First-principles data

| crystal | space group | system | theory | remark | ΔH_f [eV per atom] | lab value |
|---|---|---|---|---|---|---|
| In2GaP3 | Cm | atomic ordering with Cm symmetry | DFT-r2SCAN | doubtful: it includes the strain energy of another functional's geometry | -0.39 | - |
| 21R-SiC | - | - | DFT-PBE | doubtful: it includes the strain energy of another functional's geometry | -0.23 | SiC (β, cubic, F-43m): formation enthalpy -65.3 kJ/mol (298 K) |
| KLaHf2O6 | Amm2 | - | DFT-r2SCAN | - | -3.65 | - |
| ordered PbZr0.5Hf0.5O3 | P4mm | - | DFT-PBE | - | -2.54 | - |
| TaTi3Si4 | Pmmm | - | WC | doubtful: it includes the strain energy of another functional's geometry | -0.51 | - |
| AlNbC2 | P6_3mc | - | DFT-PBE | - | 0.04 | - |
| Ti3HfCN3 | R3m | - | PET-MAD-S 1.6 (machine-learned potential) | - | -1.76 | - |
| KGeI3 | R3m | - | MS2 | doubtful: it includes the strain energy of another functional's geometry | -0.89 | - |
| cubic perovskite KNiF3 | Pm-3m | - | DFT-PBE | - | -2.19 | - |
| CsSrBr3 | Pnma | - | MACE-MPA-0 (machine-learned potential) | - | -2.18 | - |
| BiSb | P4/mmm | started as Pm | DFT-PBEsol | - | 0.05 | - |
| NbTi3O8 | C2/m | - | MACE-MPA-0 (machine-learned potential) | - | -3.04 | - |